Calculated properties

CdDy (100) (space group Pm-3m, no. 221) by r²SCAN → γ_surf 1.25 J/m2
Bi2CaZn (100) (space group I4/mmm, no. 139) by r²SCAN → γ_surf 0.48 J/m2
Ag3BaCd2 (21-30) (space group P6/mmm, no. 191) by r²SCAN → γ_surf 0.71 J/m2
Ge5Te6 (33-1) (space group C2/m, no. 12) by r²SCAN+D4 → γ_surf 0.33 J/m2
LiO6Ti3 (10-2) (space group C2/m, no. 12) by r²SCAN → γ_surf 0.83 J/m2
In2La4O (112) (space group I4/mmm, no. 139) by r²SCAN → γ_surf 0.79 J/m2
Li2CdI4 (space group I-42m), (100) surface by r²SCAN+rVV10 → γ_surf 0.22 J/m2
Ag2GaTe3 (011) (space group Imm2, no. 44) by r²SCAN+rVV10 → γ_surf 0.28 J/m2
NScTi2 (021) (space group Cmmm, no. 65) by r²SCAN → γ_surf 1.93 J/m2
SSb4Se2 (11-23) (space group R-3m, no. 166) by r²SCAN+D4 → γ_surf 0.52 J/m2
HfNTi3 (011) (space group Pmn2_1, no. 31) by r²SCAN → γ_surf 2.37 J/m2
In2O5Zn2 (01-12) (space group R3m, no. 160) by r²SCAN (remark: may be polar) → γ_surf 1.02 J/m2
NY2 (10-17) (space group R-3m, no. 166) by r²SCAN → γ_surf 1.13 J/m2
GeSb3Se6 (10-11) (space group R3, no. 146) by r²SCAN+rVV10 → γ_surf 0.27 J/m2
Sc2InC (space group P63/mmc), (10-12) surface by r²SCAN → γ_surf 1.34 J/m2
Ag4Na3Sb4 (112) (space group Immm, no. 71) by r²SCAN+rVV10 → γ_surf 0.66 J/m2
GaTe2Tl (301) (space group I4/mcm, no. 140) by r²SCAN+rVV10 → γ_surf 0.38 J/m2
Ag3LiMg (100) (space group P2_1/m, no. 11) by r²SCAN → γ_surf 0.93 J/m2
CuInSiTe4 (space group I-4), (110) surface by r²SCAN+rVV10 → γ_surf 0.51 J/m2
Ag4Mg5Pd6Si16 (331) (space group F-43m, no. 216) by r²SCAN → γ_surf 0.90 J/m2
Fe2CrAl (space group F-43m), (331) surface by r²SCAN → γ_surf 2.26 J/m2
Ca3IrNaO6 (10-10) (space group R-3c, no. 167) by r²SCAN → γ_surf 1.19 J/m2
Ge3Sb3Sc10 (0001) (space group P-62m, no. 189) by r²SCAN → γ_surf 1.09 J/m2
P2Se5 (130) (space group P2_1/c, no. 14) by r²SCAN+rVV10 → γ_surf 0.19 J/m2